the dissociative (e,2e) reaction of gas-phase NiH leading to H⁺ and atomic Ni was studied in PBE0-D3(BJ)//ωB97X-D3(BJ) (remark: not checked against measurements; the double hybrid and the other functionals disagree), where its minimum energy thermochemically required for the reaction at 0 K equals 16.32 eV.

An In atom (bonded to 5 O; to 6 O without the defect; 2.43 Å from the defect) at an O vacancy (charge +2; the missing O was bonded to 1 In and 3 Zn; nearest metals Zn at 2.2 Å, In at 2.4 Å, Zn at 2.8 Å, Ga at 3.0 Å and Zn at 3.0 Å) in a-InGaZnO (In:Ga:Zn = 1:3:6) was studied in LAK on r²SCAN geometries (remark: such values missed their lab check, which had only other elements; a learned potential made the glass), where its QCC C_Q for In-115 equals 146 MHz.